First-principles data

Compound  Space group  System  Theory  Remark  Result
Hf1 O4 Zr1  P-1  Ta_i, ordered alloy, chemical potentials referenced to the elemental phases  hybrid DFT (HSE06)  a lower state may be missing; an unsure finite-size correction; a hybrid suits this metal reservoir poorly; not checked against measurements  formation energy in the +5 charge state with the Fermi level at the valence band maximum -11.23 eV
3C-SiC  F-43m  Ag_i, at the chemical-potential limit giving the lowest formation energy, Δμ(Ag) = 0 eV (elemental reference)  r²SCAN with HSE06 band edges  a lower state may be missing; not checked against measurements  formation energy in the +1 charge state with the Fermi level at the valence band maximum 8.39 eV; defect formation enthalpy with the Fermi energy at midgap 9.51 eV